DFT results

interstitial H atom near the interface of a SiO2 layer on Si(110), 2.2 Å into Si from interface 1, 2 Si bonds at q = +1, 1 Si bonds at q = -1 by r2SCAN meta-GGA (remark: one site in one model; shallow levels aren't counted) => preferred charge state for a Fermi level at the Si valence-band edge 1 e, stable defect charge at the n-type limit of the Si gap (E_F = E_CBM) -1 e
near-interfacial nitrogen vacancy in the Si4O5N2/Si(001) system, 0.6 Å into the Si from interface 1, at a site bonded to 3 Si by HISS (remark: one site in one model; shallow levels aren't counted; the carrier is trapped on other atoms nearby) => preferred charge state for a Fermi level at the Si valence-band edge 1 e, stable defect charge at the n-type limit of the Si gap (E_F = E_CBM) -1 e
Si dangling bond back-bonded to three Si atoms near the interface of a Si(001)/SiO2/HfO2 stack, 0.6 Å below the upper SiO2/Si(001) interface (interface 1), in the Si by HSE06 hybrid DFT (remark: one site in one model; shallow levels aren't counted) => preferred charge state for a Fermi level at the Si valence-band edge 0.00 e, stable defect charge at the n-type limit of the Si gap (E_F = E_CBM) -1 e
an N vacancy with added 2 H near the interface of Si3N4 on Si(001), 0.1 Å into the Si from interface 1 by r2SCAN meta-GGA (remark: one site in one model; shallow levels aren't counted) => preferred charge state for a Fermi level at the Si valence-band edge 1 e, stable defect charge at the n-type limit of the Si gap (E_F = E_CBM) 0.00 e
interstitial H near the interface of Si2N2O on Si(001), 4.3 Å into the amorphous Si2N2O from interface 2, bonded to 1 N at charge +1, bonded to 2 Si at charge -1 by TASK (remark: one site in one model; shallow levels aren't counted; its depth differs with its charge) => preferred charge state for a Fermi level at the Si valence-band edge 1 e, stable defect charge at the n-type limit of the Si gap (E_F = E_CBM) -1 e
interstitial H near the interface of Hf0.5Zr0.5O2/SiO2 on Si(001), 4.8 Å into the amorphous Hf0.5Zr0.5O2 from interface 2, the first interface of SiO2 with Hf0.5Zr0.5O2, bonded to 1 O at charge +1, bonded to 1 Hf + 2 Zr at charge -1 by HSE06 hybrid DFT (remark: one site in one model; shallow levels aren't counted) => preferred charge state for a Fermi level at the Si valence-band edge 1 e, stable defect charge at the n-type limit of the Si gap (E_F = E_CBM) -1 e
silicon monovacancy near the interface of HfO2 with the (001) face of silicon, Si region, 3.1 Å from its upper (001) boundary with HfO2 (interface no. 1), 4 Si in the site's first coordination shell by TASK (remark: one site in one model; shallow levels aren't counted; includes a wider rearrangement of the stack; the carrier is trapped on other atoms nearby) => preferred charge state for a Fermi level at the Si valence-band edge 2 e, stable defect charge at the n-type limit of the Si gap (E_F = E_CBM) -2 e